DFT results

| crystal | space group | system | functional | remark | ΔE_sub [eV] |
|---|---|---|---|---|---|
| MnRh2Ga | P4/mmm | Al substituting for Ga, 1 in 8 | MACE-MPA-0 (machine-learned potential) | - | -0.61 |
| IrIn3 | P42/mnm | Ag substituting for In (8-fold site), 1 in 24 | HSE06 hybrid DFT | - | 0.13 |
| LuLiS2 | R-3m | N dopant on a S site (N_S), 1 of 14 replaced | SevenNet-l3i5 (machine-learned potential) | - | 2.34 |
| CoRh2LaB | P2/m | Zn dopant on a Co site (Zn_Co), 1 of 6 replaced | optB88-vdW | doubtful: it includes the strain energy of another functional's geometry | -0.32 |
| Al5Ga3Sr2 | C222 | Ni dopant on an Al site (Ni_Al) (site 2 of 4), 1 of 15 replaced | r2SCAN meta-GGA | - | -0.50 |
| tetragonal PbTiO3 | P4mm | As substituting for O (1-fold site), 1 in 18 | r²SCAN+rVV10 | - | 6.52 |
| Pt2CuAl | P4/mmm | Sn substituting for Al, 1 in 8 | vdW-DF2 | doubtful: it includes the strain energy of another functional's geometry | 2.12 |
| Mo3VGe5Si3 | Pm | Sb dopant on a Ge site (Sb_Ge) (site 1 of 5), 1 of 10 replaced | DFT (PBEsol) | - | 0.46 |
| Rh3Cr | Pm-3m | Mo dopant on a Cr site (Mo_Cr), 1 of 8 replaced | DFT (PBEsol) | - | -0.39 |
| copper(I) tetracyanoborate (CuBC4N4) | P-43m | F dopant on a N site (F_N), 1 of 16 replaced | vdW-DF3-opt2 | doubtful: it includes the strain energy of another functional's geometry | 1.21 |
| wurtzite-derived Zn2PN3 | - | Sb dopant on a N site (Sb_N) (next to 1 P), 1 of 18 replaced | DFT (PBEsol) | - | 5.71 |
| Al2Ga3P3Sb2 | R3m | S dopant on a Sb site (S_Sb) (next to 4 Ga), 1 of 8 replaced | HSE06 hybrid DFT | doubtful: it includes the strain energy of another functional's geometry | -0.13 |
| Ti5Ge3 | P63/mcm | vanadium dopant on a Ge site, 1 of 12 replaced | DFT (PBEsol) | - | 2.75 |
| 1T-niobium disulfide | P-3m1 | Sb dopant on a Nb site (Sb_Nb), 1 of 9 replaced | rVV10 | - | 2.76 |
| Fe2Cs4O5 | C2/c | Ge dopant on a Fe site (Ge_Fe), 1 of 8 replaced | r²SCAN+rVV10 | not the ground state; doubtful: it includes the strain energy of another functional's geometry | -0.67 |
| ZnAuFe | P4/nmm | Al dopant on a Fe site (Al_Fe), 1 of 8 replaced | DFT (PBEsol) | - | -0.60 |